{"compound": "YSc2InN4", "space_group": "I-4m2", "system": "-3% uniaxial strain along [110], other dimensions held", "method": "LDA", "energy relative to the unstrained cell [meV/atom]": 13.57, "uniaxial stress, positive in tension [GPa]": -12.37}